compound & symmetry & functional & remark & energy of mixing from SrZnInGa2 and SrZnCdGa2 in the Imm2 structure [meV/atom] \\
\hline
Sr$_{3}$Zn$_{3}$CdIn$_{2}$Ga$_{6}$ & No. 5 & SOGGA11 & doubtful: it includes the strain energy of another functional's geometry & 0.922 \\